According to transition-state theory on rev-vdW-DF2//r2SCAN+rVV10, bis(cyclopentadienyl)dihydridomolybdenum adsorbed on a full inhibitor layer of bis(dimethylamino)dimethylsilane (bound by SiMe2(NMe2)2 → SiC4H12N* + C2H6N*; 1.3 per nm²), less one molecule per cell, on bare W(110) (1.48 nm² cell) (remark: not checked against measurements; with estimated vibrations) has an Arrhenius activation energy of molecular desorption at 250 °C of 4.20 eV, a log10 of the rate constant for non-dissociative desorption in s⁻¹ at 150 °C of -32.2, a log10 of the rate constant for non-dissociative desorption in s⁻¹ at 250 °C of -22.6 and a log10 of the rate constant for non-dissociative desorption in s⁻¹ at 350 °C of -16.1.
According to RPBE//r2SCAN+rVV10, the reaction Hf(CO)2* + 4 F* → Hf vacancy + HfF4(CO)2(g) at a top Hf atom (originally bonded to 5 F and 1 O) on amorphous HfO2 with 6.7 F per nm² (1.19 nm² cell) (remark: not checked against measurements; a state may be metastable; one patch of a glass that a learned potential made; the surface is metastable, as it has a lower form) has a ΔE_des of the etch product of 0.45 eV.
At the rev-vdW-DF2 level, BH2OH on the (321) surface of molybdenum (remark: this method missed its lab check on binding energies) shows an adsorption Gibbs free energy ΔG_ads(T, p) at T = 200 °C and p = 10 Pa, harmonic approximation of -0.85 eV, an adsorption Gibbs free energy ΔG_ads(T, p) at T = 300 °C and p = 10 Pa, harmonic approximation of -0.58 eV and an adsorption Gibbs free energy ΔG_ads(T, p) at T = 400 °C and p = 10 Pa, harmonic approximation of -0.32 eV.
According to a collision-limit estimate on r2SCAN-D4//PBE0-D3(BJ), the gas-phase reaction BiH2(nPr) → BiH2 + nPr (remark: not checked against measurements) has an upper-limit estimate of log10(k∞ / s⁻¹) at T = 200 °C of -0.1, an upper-limit estimate of log10(k∞ / s⁻¹) at T = 300 °C of 3.2 and an upper-limit estimate of log10(k∞ / s⁻¹) at T = 400 °C of 5.5.
At the harmonic transition-state theory on r2SCAN+rVV10//rev-vdW-DF2 level, decomposition of adsorbed Al(C2H5)3I to adsorbed Al(C2H5)2I and adsorbed C2H5 on Al/Sc-terminated Al3Sc(111) (remark: the same calculation in rev-vdW-DF2 missed its lab check on barriers; no saddle, as the path falls straight to the products) shows a log10 kf(200 °C) in s⁻¹ of 7.3, a log10 kf(300 °C) in s⁻¹ of 8.1 and a log10 kf(400 °C) in s⁻¹ of 8.6.
According to HSE, the P-vacancy pair (P_{Si}–Va_{N}) in beta-silicon nitride in P63/m (charge-state-specific ground-state geometry) (remark: the supercell may bias an open shell's anisotropy; not checked against measurements) has a ∂E^f/∂ε_biax, (001) plane, tensile ε > 0, q = -3, EF = VBM of -61 meV/%, a strain sensitivity of the defect formation energy under [100] uniaxial tensile stress, signed minimum over orientations (q = -3, Fermi level at VBM) of -42 meV/% and a max ∂E_form/∂ε for [100] uniaxial stress, tension positive, maximum taken over orientations, charge state q = -3, εF = VBM of 25 meV/%.
At the r2SCAN on r2SCAN+rVV10 geometries level, a C atom (in C9H17HfN2; bonded to H, 2 C and Hf; one of 5 alike) of the adsorbed product of the step Si-H* + HfCp(NMe2)3 → Si-Hf(C5H5)(NMe2)2* + HNMe2 on Si(100)-(2×1), with one H on each dimer atom (coverage 0.85 per nm²) (remark: the product may have lower forms) shows a Q_Bader of C (ground state) of -0.15 e, a Bader charge on C in the core-hole state, including the charge of the hole of -1.31 e, a Bader electrons gained by the adsorbate upon core-hole creation (overestimates the charge transfer) of 0.19 and a full span of initial-state C 1s XPS shifts within the set of like atoms (highest − lowest) of 0.14 eV.
At the PBEsol (partly with r2SCAN force constants) + T-matrix and Boltzmann transport level, an As-on-Zn substitution in zinc(II) oxide (charge state +3, free-carrier scattering neglected, defect concentration 1 × 10²⁰ cm⁻³, directionally averaged) (remark: the same calculation in r2SCAN missed its lab check on dopants that give free carriers; the defect's scattering is probably a little low) shows a phonon thermal conductivity at room temperature with defect-induced force-constant changes but no mass difference of 25.8 W/mK.
According to ωB97M-V//ωB97X-D3(BJ), the gas-phase dissociative ionization e⁻ + C2F3Br → CFBr⁺ + CF2 + 2 e⁻ (parent molecule: bromotrifluoroethylene) has a reaction threshold energy from thermochemistry at 0 K of 13.35 eV.
At the r²SCAN level, palladium silicide in P-62m shows a ⟨q_Bader⟩ (Pd) of -0.39 e and a ⟨q_Bader⟩ (Si) of 0.77 e.
At the r2SCAN on r2SCAN+rVV10 geometries level, a C atom (bonded to N and 3 C) of gaseous (tert-butylimido)tris(dimethylamido)tantalum (Ta(NtBu)(NMe2)3) (free molecule) shows a Q_Bader of C (ground state) of 0.50 e and a Bader charge on C in the core-hole state, including the charge of the hole of -0.63 e.
At the B3LYP-D4/C-PCM level, the second reaction intermediate for Si–N bond cleavage by HF in the silicon nitride cluster model Si(OH)3-NHSiF3 in aqueous solution (3 further explicit waters, etchant at 1 mol/L, associative path; at this point: adduct) shows an interatomic distance r(Si-N) for the bond to the departing group of 2.186 angstrom, a new-bond length d(Si–F) of 1.668 angstrom and an angle of the new bond relative to the bond to the leaving group of 174 °.